Computed values

Formula & Symmetry & System & Method & Remark & Result \\
\hline
near-interface N vacancy in SiO$_2$/GaN(1-100) & - & 6.2 Å deep in GaN, measured from interface 2, 4-fold coordinated by Ga & TASK & one site in one model; a metastable level in HSE06; the same calculation in HSE06 missed its lab check & E$_t$ − E$_v$ (+3/+2), GaN 0.00 eV \\
the aqueous cleavage of the Hf-O bond of Hf(OH)3-OAl(OH)2(H2O) (a cluster model of doped or mixed HfO2) by acid hydrolysis with H3O⁺ & - & 3 further explicit waters, etchant at 1 mol/L, hydrolysis & ωB97M-V/C-PCM//B3LYP-D4 & this method missed its lab check; includes the metal's uptake of water; the metal may hold too few waters; forms with a further bridge, which can be much lower, were left out & G$_{rel}$ of the reactant complex (RC) at 25 °C, with the infinitely separated reactants set to zero -122.0 kJ mol⁻¹; free energy barrier to Hf–O bond breaking measured from the isolated reactants at 25 °C -68.7 kJ mol⁻¹; relative Gibbs energy of the post-reaction complex (25 °C, separated reactants as zero) -103.0 kJ mol⁻¹ \\
interstitial H in non-crystalline In$_2$O$_3$ & - & S1 (180-atom structural model) & HSE06 + transition-state theory with r2SCAN prefactors & a learned potential made the glass; the activation energy is too high, to judge by measurements & activation energy for defect diffusion (charge +1, 100–400 °C) 1.06 eV; log10 of the diffusion prefactor in cm²/s (charge +1, 100 to 400 °C) -2.2 \\
amorphous InGaZnO$_4$ with a low mass density of 4.75 g cm⁻³ & - & Zn atom (bonded to 5 O; 3.52 Å from the defect) at interstitial H (charge -1; as H on metal; nearest metals Ga at 1.6 Å, Ga at 3.3 Å, Zn at 3.5 Å, Zn at 3.5 Å and Ga at 3.6 Å) & LAK on r2SCAN geometries & such values missed their lab check; a learned potential made the glass; usually not the lowest form at this charge; includes a lasting rearrangement of the glass & ⁶⁷Zn quadrupole coupling constant (C_Q) 17.1 MHz \\
gas-phase ion-pair formation e⁻ + C2H3F → CHF=CH⁺ (rearranged) + H⁻ + e⁻ & - & parent molecule: fluoroethylene & PBE0-D3(BJ)//ωB97X-D3(BJ) & not checked against measurements & E$_{th}$ (thermochemical, 0 K) 12.86 eV \\
tetragonal (P42/nmc) ZrO2 with Be on 3.12% of the cation sites and compensating vacancies on 1.56% of the O sites & - & clamped to the polar phase's (001) plane at -2% biaxial strain, in its own lowest orientation, one quasi-random Zr31BeO63 cell & r2SCAN+rVV10 & this method missed its lab check & orientationally averaged static dielectric constant, clamped cell 38.4; strain-clamped static relative permittivity normal to the film, fourfold axis perpendicular to the film normal 50.5; lowest eigenvalue of the clamped static dielectric tensor 19.4; intermediate principal component of the static permittivity tensor (clamped) 43.9; largest principal static relative permittivity ε^S 51.9 \\
alpha-quartz SiO$_2$ & P3$_2$21, no. 154 & bismuth-on-silicon substitution, ground-state configuration in each charge state & DFT-HSE06 & a doubtful state; not checked against measurements & defect relaxation volume in charge state -1 at E$_F$ = E$_{VBM}$ 33.7 Å^3; relaxation volume for q = -1, E$_F$ at the CBM 16.9 Å^3; biaxial strain coefficient of the formation energy ((001) plane, tensile strain positive) in charge state -1, Fermi energy at the valence-band maximum -145 meV/%; strain sensitivity of the defect formation energy under [100] uniaxial tensile stress, signed minimum over orientations (q = -1, Fermi level at VBM) -97 meV/%; formation energy change per unit tensile strain under [100] uniaxial stress, highest value over orientations, q = -1, E$_F$ at the valence band maximum -16 meV/% \\
amorphous AlF3 & - & reaction AlBr* + F* + SiBr4(g) → AlBr2* + SiFBr3(g) at a top Al atom (originally bonded to 5 F), 1.39 nm² cell & ωB97M-V//r2SCAN+rVV10 & not checked against measurements; one site of one small amorphous model & reaction energy ΔE for taking up the ligand -0.07 eV \\